Simulation summary

* Cl-passivated Si(001)-(2×1) with −1.5% biaxial in-plane strain, reaction GeH4(g) + Cl* → H* + GeH3Cl(g) (exchange with a surface group; the two bonds swap partners) at a surface Si atom, A = 2.29 nm² per surface cell: ωB97M-V//r2SCAN+rVV10 with a CCSD(T) cluster correction (remark: not checked against measurements) binding energy before reaction (negative if bound) -0.16 eV, ΔE_rxn from the separated reactants to the separated products 0.23 eV, energy change from separated reactants to products still adsorbed on the surface 0.21 eV
* a-SiO2 with 4.1 OH/nm², reaction OH* + MeSO3H → O3SMe* + H2O (surface group's replacement), A = 1.45 nm² per surface cell: ωB97M-V//r2SCAN+rVV10 with a CCSD(T) cluster correction (remark: not checked against measurements; one patch of a glass that a learned potential made) binding energy before reaction (negative if bound) -1.13 eV, ΔE_rxn from the separated reactants to the separated products -0.43 eV, energy change from separated reactants to products still adsorbed on the surface -0.93 eV, E_des (product) 0.50 eV
* hydrogen-passivated Si0.5Ge0.5(100)-2×1 surface with a single H bonded to every dimer atom, etch step (*Ge)(*GeH)(*Si)SiH + HCl(g) → (*Ge)(*GeH)SiHCl + *SiH (HCl breaking the Si-Si back bond), central Si, starting bonds to H/Si/Ge/Ge = 1.49/2.36/2.40/2.45 Å, dissociation of the 2.36 Å bond, 1.22 nm² per cell: r2SCAN+rVV10 (remark: not checked against measurements; one random arrangement of the alloy) binding energy of the reactant to the surface (negative if bound) -0.18 eV, ΔE_rxn from isolated reactants to product -0.34 eV